According to PBE0-1/3, MgAl2O4 in Cmcm has a theoretical band gap of 8.97 eV.
According to DFT-PBEsol, IrSbAs in P21/c has a bulk modulus of 153 GPa.
At the DFT-HSE06 level, AlZnAgSc in F4̄3m (on the lattice of ScCuZnAl) shows a theoretical band gap of 0.00 eV.
According to vdW-DF, ordered Cs₀.₅K₀.₅NaTe in P3̄m1 has a mean atomic volume of 39.2 Å³/atom.
According to DFT-PBEsol, ScPt2Cu in I4/mmm has a theoretical band gap of 0.00 eV.
At the DFT-HSE06 level, InBPSb in R3m shows an average DOS within approximately ±0.2 eV of the Fermi level of 0.189 states/eV per atom.
At the DFT (LDA) level, Al₇Ru in Cmmm shows an average DOS within approximately ±0.2 eV of the Fermi level of 0.461 states/eV per atom.
At the PBEsol+D3(BJ) level, PCl3 in P63 shows a formation energy per atom of -0.78 eV atom⁻¹.
According to revTPSS, B3P2Sb in P3m1 (+1.5% biaxial strain in the (0001) plane, other dimensions held) has a total energy per atom referenced to zero strain of 6.515 meV/atom and a mean in-plane stress σ∥ (positive = tensile) of 4.991 GPa.
According to DFT-r2SCAN, ordered Ba₀.₅Sr₀.₅Ag₂GeSi in Amm2 (+4.5% biaxial strain in the (001) plane) has a lowest optical phonon frequency at Γ (imaginary shown as negative) of 34.92 cm⁻¹.
At the optB86b-vdW level, ZnHf₂N in R3̄m (+1.2% biaxial strain in the (0001) plane) shows a mean atomic volume of 15.5 Å³/atom.
At the DFT-r2SCAN level, ordered Ga₀.₇₅Al₀.₂₅As₀.₂₅Sb₀.₇₅ in Pmm2 shows a mean atomic volume of 27.3 Å³/atom.